Calculated properties

Ga0.3125Al0.6875N/Al0.875In0.125N heterostructure, strained to AlN (0001) by HSE06 with spin–orbit coupling => conduction band offset Ec(In0.125Al0.875N) − Ec(Al0.6875Ga0.3125N) -0.290 eV, computed bandgap of Ga0.3125Al0.6875N 4.80 eV, computed bandgap of Al0.875In0.125N 4.46 eV
Pnma Ca3SiO(100) on P42/mnm SnO2(110) by r2SCAN+rVV10 => interfacial work of separation 2.03 J/m2, shortest nearest-neighbor distance across the interface 2.25 Å, interfacial dipole energy -3.54 eV